| Compound | Symmetry | System | Theory | Remark | Result |
|---|---|---|---|---|---|
| PdRuSi | P-62m | +2% biaxial strain in the (0001) plane | r²SCAN | - | density of states within about 0.2 eV of the Fermi level 0.557 states/eV per atom; spin polarisation near the Fermi level -8.57 %; largest spin moment on one atom 0.446 μB |
| Ta₂CrMoP₄ | Pm | - | GGA-PBE | doubtful | density of states within about 0.2 eV of the Fermi level 0.546 states/eV per atom |
| TaNb₃C₃ | R3m | +0.5% biaxial strain in the (0001) plane | r²SCAN | - | density of states within about 0.2 eV of the Fermi level 0.285 states/eV per atom; energy relative to the unstrained cell 1.083 meV/atom; mean in-plane stress, positive in tension 2.776 GPa |
| NbO₂ | - | ultrathin sheet | GGA-PBEsol | - | density of states within about 0.2 eV of the Fermi level 0.772 states/eV per atom |